First-principles data

Compound, Symmetry, System, Method, Remark, CBM effective mass [mₑ]
Cu2SrO2, I41/amd, ε_biax = +1% in the (100) plane, DFT-PBEsol, -, 0.31
C3H5N9, P-1, ε_biax = +1% in the (001) plane, r2SCAN+D3(BJ), -, 2.40
ZnBa3P2O, P4/mmm, -, DFT-HSE06, -, 0.47
Zn3Se2Te, I-4m2, -, MN15-L, -, 0.14
ordered CsMg0.5Cd0.5AgS2, C222, -, AM05, -, 0.38
nitrogen dioxide (NO2), P-1, pressurized to 1.5 GPa, AK13, doubtful, 4.70
2H delafossite silver aluminate, -, applied [0001]–[11-20] shear of +4.5%, PBEsol+D3(BJ), -, 0.49
Cs3KF4, R3m, -, AM05, -, 0.45